Calculated properties

α-quartz SiO2(0001) with 9.7 OH per nm² before adsorption, all in geminal Si(OH)2 pairs, after taking up 4.2 HF per nm² (surface unit cell of 1.44 nm²) was studied in HSE06//r2SCAN+rVV10 (remark: a rebuilt layer, which a real surface needn't reach), where its E_vac(modified) − E_vac(unmodified), each relative to the potential deep in the slab equals -0.47 eV.

Within transition-state theory on optB88-vdW//r2SCAN+rVV10, the reaction Mo(cht)(CO)3 → Mo(cht)(CO)2* + CO (Mo(cht)(CO)3 = tricarbonyl(cycloheptatriene)molybdenum) at a full inhibitor layer of bis(dimethylamino)dimethylsilane (bound by SiMe2(NMe2)2 + H* → SiC4H12N* + C2H7N; 1.8 per nm²), less one molecule per cell, on non-crystalline Al2O3 with 7.2 surface OH groups per square nanometer (10 Pa gas pressure, 1.11 nm² cell) (remark: not checked against measurements; one patch of a glass that a learned potential made; the slab has a lower form; with estimated vibrations) is found to have an Arrhenius activation energy of the reaction from the adsorbed state at 250 °C of 1.52 eV, a log10 of the rate constant from the adsorbed state in s⁻¹ at 250 °C of -1.5, a log10 of the reverse rate constant in s⁻¹ at 250 °C of 7.7 and a log10 of the reaction probability per impingement at T = 250 °C of -8.9.

An In atom (bonded to 6 O; 3.99 Å from the defect) at an O vacancy holding one H (charge +1; as H on metal; the missing O was bonded to 2 Ga and 2 Zn; nearest metals Zn at 1.6 Å, Zn at 2.2 Å, Ga at 2.3 Å, Ga at 2.6 Å and Ga at 3.5 Å) in a-InGaZnO4 (cooling rate 3 K/ps) was studied in DFT-r2SCAN (remark: not checked against measurements; a learned potential made the glass; without the cell's charged background, about 0.2 eV higher per unit of positive charge; with the core hole its sign may differ), where its In 1s XPS binding energy shift (initial-state approximation) referenced to the mean of all In sites in the defect-free film equals -0.17 eV and its ΔE_B(In 1s, initial state) with respect to the same site in the defect-free cell equals -0.05 eV.

SiF2 on clean Si(100)-p(2×2) with buckled dimers (non-dissociative adsorption, θ = 0.85 nm⁻²) was studied in r2SCAN+rVV10, where its VL shift upon adsorption equals 0.18 eV.

An O atom (bonded to 3 In and 1 Ga at 1.99 to 2.24 Å) in non-crystalline In–Ga–Zn oxide with [In]:[Ga]:[Zn] = 10:1:1 (melt-quench model no. 3, without defects) was studied in HSE06 on r2SCAN geometries (remark: such values missed their lab check; a learned potential made the glass), where its ¹⁷O QCC (C_Q) equals 1.81 MHz.

Within DFT-r2SCAN, an arsenic substitutional on nitrogen (As_N) in sinoite (Si2ON2) is found to have a number of unpaired electrons per defect of charge +2 of 0.0, a number of unpaired electrons per defect of charge +1 of 1, a number of unpaired electrons per defect of charge 0 of 0.0, a number of unpaired electrons per defect of charge -2 of 0.0 and a local magnetic moment on the As atom in charge state +1, within its PAW sphere of 0.35 Bohr magnetons.

An O atom (neighbours Ga at 1.82 Å (which has 4 O), In at 2.12 Å (5 O), In at 2.20 Å (6 O); 3.98 Å from the defect) at interstitial H (charge -1; as H on metal; nearest metals In at 1.8 Å, In at 2.0 Å, In at 2.8 Å, In at 3.0 Å and In at 3.4 Å) in non-crystalline In–Ga–Zn oxide with [In]:[Ga]:[Zn] = 3:1:2 was studied in DFT-r2SCAN (remark: such values missed their lab check; a learned potential made the glass; usually not the lowest form at this charge; includes a lasting rearrangement of the glass), where its ¹⁷O QCC (C_Q) equals 5.00 MHz and its asymmetry η_Q of the quadrupole coupling tensor equals 0.20.

a •N=Si2 center near the interface of Si4O5N2 on Si(001) (4.6 Å into the amorphous Si4O5N2 from interface 2, total charge 0, reaction: N-H + H′2 → N-H′ + HH′) was studied in HSE06 + transition-state theory with a kT/h prefactor (remark: one path at one site in one model; not checked against measurements), where its log10 of the reverse-reaction rate per second with zero-point vibrational energy correction, 125 °C equals -25.8 and its log10 of the reverse-reaction rate per second with zero-point vibrational energy correction, 400 °C equals -9.7.